According to SevenNet-0 (machine-learned potential), a (111) slab of cubic B1 Co6 Sn2 (space group Fm-3m, #225) (film thickness 4.3 Å) has a surface formation energy of 1.3 J m-2. According to PBEsol, CoPt2Si3 (space group P21/m) has a density of states N(E) averaged over approximately E_F ± 0.4 eV of 0.274 states/eV per atom. At the r2SCAN level, a (101) slab of tetragonal O4 Si1 Zn2 (space group I-42m, #121) (film thickness 4.0 Å) shows a conduction band minimum below the vacuum level of 3.8 eV. According to PET-MAD-S 1.6 (machine-learned potential), Cl on the N site (ClN) (next to 2 Hf and 4 Sc) in rhombohedral Hf3 N8 Sc5 (space group R-3m, #166) (1 out of 16) has a substitution energy of 3.6 eV. At the PBEsol level, Br on the O site (BrO) (6-fold site) in cubic Hf1 O8 Sr6 (space group Fm-3m, #225) (doped with 12.5% bromine) shows a mean dopant-site bond length (CN = 6) of 3.115 Å and a relative change in mean atomic volume of 19.33 %. At the N12 level, In on the Cd site (InCd) in rhombohedral ordered Mg0.5Cd0.5I2 (space group R-3m, #166) (1 out of 4) (remark: doubtful: the moment doesn't fit the electron count, so bands are partly filled on this k-mesh) shows a total magnetization of the cell of 0.555 μ_B and a maximum local spin moment of 0.147 μ_B. According to r2SCAN, Ir4Co6AgRh (space group Fmm2) has a net magnetic moment μ of 1.0 μB per atom. At the SCAN+rVV10 level, Mo on the Si site (MoSi) in orthorhombic Cu1 O3 Si1 (space group Pmma, #51) (1 out of 8) (remark: not the ground state; doubtful: it includes the strain energy of another functional's geometry) shows a substitution energy of 4.7 eV. At the r2SCAN level, monoclinic C5 Ta2 Ti2 V1 (space group Cm, #8) shows an a of 5.337 Å, a b lattice parameter of 3.087 Å, a c-axis lattice parameter of 12.64 Å, a D_calc of 9.157 g/cc, an average nearest-neighbor distance of 2.164 Å and a mean Ti–neighbor distance (6 nearest neighbors) of 2.174 Å. According to WC, a (100) slab of tetragonal As1 Ba1 Cd1 F1 (space group P4/nmm, #129) (film thickness 6.6 Å) has a VBM depth below vacuum of 3.4 eV. According to r2SCAN+D3(BJ), a (100) slab of tetragonal O4 Ti1 V1 (space group I41md, #109) (film thickness 9.7 Å) (remark: doubtful: it includes the strain energy of another functional's geometry) has a surface formation energy of 0.8 J m-2. According to PBEsol, neutral antisite As on the Au sublattice (AsAu) in hexagonal As1 Au1 C2 Ti4 (space group P-6m2, #187) (32-site supercell, all Δμ = 0 relative to the elemental phases) has a ΔE_f of -0.7 eV. At the PET-MAD-S 1.6 (machine-learned potential) level, the (110) surface of Fr2NbBr6 (space group Fm-3m) (15.2 Å film) shows a surface formation energy of 0.2 J m-2. At the MACE-MPA-0 (machine-learned potential) level, a (100) slab of tetragonal Au1 Mg6 Zn1 (space group I4/mmm, #139) (film thickness 4.6 Å) shows a surface formation energy of 0.7 J m-2. At the r2SCAN level, a (100) slab of monoclinic Co1 Pt2 Rh6 (space group C2/m, #12) (film thickness 10.8 Å) shows a surface formation energy of 2.6 J m-2. At the r2SCAN level, a neutral interstitial O atom (O_i) in rhombohedral Co3 Ga1 Sc2 (space group R-3m, #166) (24-site supercell, all Δμ = 0 relative to the elemental phases) (remark: doubtful: the cells may be in different spin or electronic states, so their differences needn't come from the stated change) shows a ΔE_f of -4.5 eV. At the HSE06 level, a freestanding sheet of trigonal C6 Fe1 N6 Pb2 (space group P-3, #147) (2L) shows a conduction band minimum below the vacuum level of 0.7 eV. At the r2SCAN level, neutral antisite Zn on the Mg sublattice (ZnMg) (next to 1 S and 3 Te) in rhombohedral Mg2 S1 Te6 Zn5 (space group R3m, #160) (42-site supercell, all Δμ = 0 relative to the elemental phases) shows a ΔE_f of 1.0 eV. At the r2SCAN level, Zr on the Li site (ZrLi) in ferroelectric LiNbO3 (1 out of 8) (remark: doubtful: the moment doesn't fit the electron count, so bands are partly filled on this k-mesh) shows a total magnetization of the cell of 1.741 μ_B and a maximum local spin moment of 0.183 μ_B. According to OFR2, F on the B site (FB) in AlB2-type TiB2 (1 out of 16) (remark: doubtful: it includes the strain energy of another functional's geometry) has a substitution energy of 3.5 eV. At the HSE06 level, the (11-20) surface of CoPt2Ni (space group R-3m) (4.0 Å film) shows a net magnetic moment μ of 1.1 μB per atom. At the PET-OMat-S (machine-learned potential) level, rhombohedral Ag1 Ca2 Pd3 (space group R-3m, #166) shows an E_f of -0.6 eV/atom. At the r2SCAN+D3(BJ)-ATM+SOC level, a (11-20) slab of rhombohedral Rh1 S2 Te1 (space group R-3m, #166) (film thickness 5.3 Å) shows a vacuum work function of 5.1 eV. According to r2SCAN, neutral antisite Cr on the vanadium sublattice (Cr_V) in tetragonal Cr3 V1 (space group P4/mmm, #123) (32-site supercell) has an average displacement of first-nearest-neighbor atoms away from the defect site of -0.019 Å and a maximum host-atom displacement Δr_max of 0.019 Å. According to HSE06, a (110) slab of orthorhombic Ag2 Cd1 Ge1 Se2 Te2 (space group Fmm2, #42) (film thickness 9.2 Å) has a VBM depth below vacuum of 5.6 eV. At the r2SCAN level, a (100) slab of orthorhombic Co3 Fe2 Mn1 (space group Cmmm, #65) (film thickness 8.3 Å) shows a net magnetic moment μ of 2.5 μB per atom. At the r2SCAN level, a (110)-oriented slab of Al4 Ni3 Ru2 Ti1 (≈8 Å thick, Al → Si substitution at the outermost Al sites) shows a vacuum work function of 4.7 eV. At the PBEsol level, a (010) slab of orthorhombic Cu1 Ge4 La2 Pt1 (space group Amm2, #38) (film thickness 6.5 Å) shows a vacuum work function of 3.9 eV. According to HSE06, the (100) surface of CoTi2Si2 (space group P4/mbm) (8.8 Å film) has a vacuum work function of 4.1 eV. At the PBEsol level, orthorhombic Cr1 Mn2 Ti1 Zr2 (space group Cmcm, #63) shows an E_f of -0.1 eV/atom. At the r2SCAN level, TaIrRhCo (space group P-1) shows an atomic volume of 14 A^3/atom. According to PBEsol, a (10-10) slab of hexagonal Ga2 Hf6 Pd1 (space group P-62m, #189) (film thickness 20.2 Å) has a vacuum work function of 4.2 eV.